DFT results

AMSET (on r2SCAN's bands) gives Ag$_{3}$SbTe$_{3}$ [R$\bar{3}$, rhombohedral] an electron drift mobility in the PV cell of 162.1 cm²/Vs and a hole mobility in the cell of 67.7 cm²/Vs.